{"compound": "triclinic Cs2Ag2ZrS3Se", "space_group": "P1, #1", "system": "neutral O in an interstitial position, 36-atom cell", "method": "DD-PBE0", "computed widest gap near the Fermi level [eV]": 3.651, "computed gap between filled and empty levels [eV]": 3.651}
{"compound": "tetragonal ordered Mo0.5W0.5O3", "space_group": "P4mm, #99", "system": "neutral W vacancy defect, 32-atom cell", "method": "r2SCAN", "remark": "doubtful: the cell's symmetry or starting geometry may have kept it from a lower structure", "computed widest gap near the Fermi level [eV]": 1.204, "computed gap between filled and empty levels [eV]": 0.055}
{"compound": "monoclinic ScAgV2O7", "space_group": "C2, #5", "method": "HSE06", "computed widest gap near the Fermi level [eV]": 3.164, "computed gap between filled and empty levels [eV]": 3.164}
{"compound": "orthorhombic strontium lutetium oxide (SrLu2O4)", "space_group": "Fddd, #70", "system": "Ba-on-Sr substitution, 1 in 4", "method": "DD-PBE0", "computed widest gap near the Fermi level [eV]": 5.428, "computed gap between filled and empty levels [eV]": 5.428}
{"compound": "open-framework silicon (Si24)", "method": "r²SCAN+rVV10", "computed widest gap near the Fermi level [eV]": 0.657, "computed gap between filled and empty levels [eV]": 0.657, "observed": "band gap 1.3 eV (open-framework Si24, quasidirect)"}
{"compound": "cubic Rb2CaZnF6", "space_group": "Fm-3m, #225", "method": "LDA", "computed widest gap near the Fermi level [eV]": 5.571, "computed gap between filled and empty levels [eV]": 5.571}
{"compound": "rhombohedral ordered Ga0.25Al0.75As", "space_group": "R3m, #160", "method": "MN12-SX", "computed widest gap near the Fermi level [eV]": 1.969, "computed gap between filled and empty levels [eV]": 1.969, "observed": "Ga0.25Al0.75As (alloy, F-43m): band gap 2.0 eV (300 K, indirect, Schottky barrier photoresponse)"}
{"compound": "orthorhombic RbAu2AsS4", "space_group": "I222, #23", "system": "Si-on-As substitution, 1 in 4", "method": "BEEF-vdW", "computed widest gap near the Fermi level [eV]": 1.006, "computed gap between filled and empty levels [eV]": 0.000}